crystal	case	functional	remark	result
amorphous phase of In-Ga-Zn-O with 2:1:1 cation stoichiometry	hydroxyl's O at interstitial H (charge +1)	HSE06 ΔSCF on r²SCAN geometries	a learned potential made the glass; some sites aren't minima in HSE06; some sites include a lasting rearrangement of the glass	1σ spread of the O 1s core-level binding-energy shift over 27 sites 0.36 eV
amorphous InGaZnO4 (cooled at 270 K/ps)	O atom (of those within 4 Å) whose 1s level changes most at an O vacancy holding one H (charge -1; with two electrons trapped on metals)	r²SCAN ΔSCF	not checked against measurements; a learned potential made the glass; most sites may ionize in a larger cell; some sites aren't minima in HSE06; most sites include a lasting rearrangement of the glass; most sites are probably less stable than at charge +1	1σ spread of the O 1s core-level binding-energy shift over 22 sites 0.59 eV
amorphous phase of In-Ga-Zn-O with 10:1:1 cation stoichiometry	O atom (of those within 4 Å) whose 1s level changes most at an O vacancy holding one H (charge -1; with two electrons trapped on metals)	r²SCAN ΔSCF	not checked against measurements; a learned potential made the glass; most sites may ionize in a larger cell; some sites include a lasting rearrangement of the glass; most sites are probably less stable than at charge +1	1σ spread of the O 1s core-level binding-energy shift over 9 sites 0.36 eV
non-crystalline Ga-Zn oxide of metal composition Ga:Zn = 1:5	O atom (of those within 4 Å) whose 1s level changes most at interstitial H (charge -1)	HSE06 ΔSCF on r²SCAN geometries	not checked against measurements; a learned potential made the glass; some sites include a lasting rearrangement of the glass; most sites probably have a lower form	1σ spread of the O 1s core-level binding-energy shift over 8 sites 0.60 eV
amorphous phase of In-Ga-Zn-O with 1:1:2 cation stoichiometry	hydroxyl's O at interstitial H (charge -1; with two electrons trapped on metals)	LAK ΔSCF on r²SCAN geometries	a learned potential made the glass; some sites may ionize in a larger cell; some sites aren't minima in HSE06; most sites include a lasting rearrangement of the glass; most sites are probably less stable than at charge +1	1σ spread of the O 1s core-level binding-energy shift over 21 sites 0.42 eV
amorphous phase of In-Ga-Zn-O with 1:3:6 cation stoichiometry	hydroxyl's O at interstitial H (charge +1)	HSE06 ΔSCF on r²SCAN geometries	a learned potential made the glass; some sites aren't minima in HSE06; some sites include a lasting rearrangement of the glass	1σ spread of the O 1s core-level binding-energy shift over 15 sites 0.43 eV
amorphous In2O3	O atom (of those within 4 Å) whose 1s level changes most at an O vacancy (charge +2)	LAK ΔSCF on r²SCAN geometries	not checked against measurements; a learned potential made the glass; some sites aren't minima in HSE06; some sites include a lasting rearrangement of the glass	1σ spread of the O 1s core-level binding-energy shift over 16 sites 0.43 eV
amorphous phase of In-Ga-Zn-O with 1:4:1 cation stoichiometry	hydroxyl's O at interstitial H (charge +1)	LAK ΔSCF on r²SCAN geometries	a learned potential made the glass; some sites include a lasting rearrangement of the glass	1σ spread of the O 1s core-level binding-energy shift over 8 sites 0.41 eV